Crystal, Symmetry, Method, Cell volume per atom [Å³ per atom]
Heusler HfRu2Sn, No. 225, r²SCAN, 16.4
Li5SiSb4, C2/m, r²SCAN, 20.4
orthorhombic MgO4SiV, No. 74, r²SCANh, 9.6
rhombohedral BeMg2N2, No. 166, r²SCAN, 12.4